Simulation summary

[r²SCAN] TaGeNi₁₂Ga₂ in I4/mmm: density of states within about 0.4 eV of the Fermi energy = 0.727 states/eV per atom
[LDA] SrCuMnGe₂ in I4̄m2: elastic constant C13 = 62.65 GPa, elastic constant C33 = 122.1 GPa, elastic constant C44 = 60.04 GPa, largest atomic spin magnetic moment = 2.715 Bohr magnetons, MAE (positive for easy axis) = -0.019 meV per atom, magnetocrystalline anisotropy energy density (positive for an easy axis) = -0.176 MJ/m³
[PBEsol] V2W2Mo3 in C2/m, -0.75% biaxial strain in the (001) plane: calculated band gap Eg = 0.00 eV
[r²SCAN] CdZn₄S₂Se₃ in Imm2, -3% (100) biaxial strain: CBM effective mass = 0.15 m0
[r²SCAN] YSF in P63/mmc: E_form = -3.34 eV per atom
[HSE06] CaGaAlSe₂TeS in P1: calculated band gap Eg = 2.98 eV
[HSE06] LiLuCl₄ in I4₁/a (remark: doubtful): hole effective mass (harmonic mean over directions) = 1.027 m0
[GLLB-SC] C₆H₁₄Se₅ in C2, pressure: 3 GPa (remark: doubtful): hole effective mass (harmonic mean over directions) = 1.391 m0